post-reaction complex of the gas-phase silylation Ti(CH$_3$CH(CH$_3$)O)4 + Si$_2$H$_6$ → Ti(CH$_3$CH(CH$_3$)O)3(SiH$_3$) + SiH$_3$OCH(CH$_3$)$_2$, singlet state by ωB97X-D3(BJ) -> entropy change from the isolated reactants at 298 K and 1 bar -200.8 J/(mol K), internuclear distance R(O–Si) of the additional bond between the two reactant fragments 2.00 Å, bond order (Mayer) of the additional O···Si bonding interaction between the reactants 0.44, sum of Hirshfeld atomic charges Σq over the fragment from reactant 1 0.18 e
the product complex of the gas-phase ligand exchange RhCl(PF3)2 + SiH2I2 → RhI(PF3)2 + SiH2ClI, singlet by ωB97X-D3(BJ) -> entropy change from the isolated reactants at 298 K and 1 bar -189.0 J/(mol K), internuclear distance R(Rh–Si) of the additional bond between the two reactant fragments 2.27 Å, bond order (Mayer) of the additional Rh···Si bonding interaction between the reactants 0.89, internuclear distance R(Rh–H) of the additional bond between the two reactant fragments 1.61 Å, bond order (Mayer) of the additional Rh···H bonding interaction between the reactants 0.65, sum of Hirshfeld atomic charges Σq over the fragment from reactant 1 0.16 e
intermediate formed when B(CH$_2$CH$_3$)$_2$(CH$_3$) undergoes gas-phase ligand exchange with Zn(C$_2$H$_5$)$_2$ to yield B(CH$_2$CH$_3$)$_3$ and Zn(C$_2$H$_5$)(CH$_3$), singlet state, after bond formation but before bond cleavage by ωB97X-D3(BJ) -> entropy change from the isolated reactants at 298 K and 1 bar -212.6 J/(mol K), internuclear distance R(B–Zn) of the additional bond between the two reactant fragments 2.13 Å, bond order (Mayer) of the additional B···Zn bonding interaction between the reactants 0.16, internuclear distance R(H–Zn) of the additional bond between the two reactant fragments 2.07 Å, bond order (Mayer) of the additional H···Zn bonding interaction between the reactants 0.14, internuclear distance R(C–Zn) of the additional bond between the two reactant fragments 2.34 Å
reactant complex of the gas-phase ligand exchange Ru(acac)2(CO)2 + Al(CH3)2Cl → Ru(acac)Cl(CO)2 + Al(acac)(CH3)2, singlet; acac: acetylacetonate by ωB97X-D3(BJ) -> entropy change from the isolated reactants at 298 K and 1 bar -210.1 J/(mol K), sum of Hirshfeld atomic charges Σq over the fragment from reactant 1 0.35 e
reactant-side complex (gas-phase ligand exchange, In(C$_2$H$_5$)(CH$_3$)$_2$ + Zn(C$_2$H$_5$)$_2$ → In(C$_2$H$_5$)$_2$(CH$_3$) + Zn(C$_2$H$_5$)(CH$_3$)), singlet state by ωB97X-D3(BJ) -> entropy change from the isolated reactants at 298 K and 1 bar -194.9 J/(mol K), sum of Hirshfeld atomic charges Σq over the fragment from reactant 1 -0.08 e
product complex of the gas-phase protolysis Rh(EtCp)(CO)2 + CH3SH → Rh(CH3S)(CO)2 + EtCpH, singlet; EtCpH: 1-ethylcyclopentadiene by ωB97X-D3(BJ) -> entropy change from the isolated reactants at 298 K and 1 bar -166.1 J/(mol K), sum of Hirshfeld atomic charges Σq over the fragment from reactant 1 0.20 e
the product complex of the gas-phase ligand exchange WBr5 + Al(C2H5)3 → W(C2H5)Br4 + Al(C2H5)2Br, doublet by ωB97X-D3(BJ) -> entropy change from the isolated reactants at 298 K and 1 bar -205.9 J/(mol K), internuclear distance R(W–H) of the additional bond between the two reactant fragments 2.31 Å, bond order (Mayer) of the additional W···H bonding interaction between the reactants 0.14, internuclear distance R(Br–Al) of the additional bond between the two reactant fragments 2.46 Å, bond order (Mayer) of the additional Br···Al bonding interaction between the reactants 0.59, sum of Hirshfeld atomic charges Σq over the fragment from reactant 1 0.02 e
reactant-side complex (gas-phase ligand exchange, TiHF$_3$ + AlH$_3$ → TiH$_2$F$_2$ + AlH$_2$F), singlet state by ωB97X-D3(BJ) -> entropy change from the isolated reactants at 298 K and 1 bar -135.5 J/(mol K), internuclear distance R(Ti–Al) of the additional bond between the two reactant fragments 2.78 Å, bond order (Mayer) of the additional Ti···Al bonding interaction between the reactants 0.44, internuclear distance R(H–Al) of the additional bond between the two reactant fragments 1.69 Å, bond order (Mayer) of the additional H···Al bonding interaction between the reactants 0.51, sum of Hirshfeld atomic charges Σq over the fragment from reactant 1 -0.03 e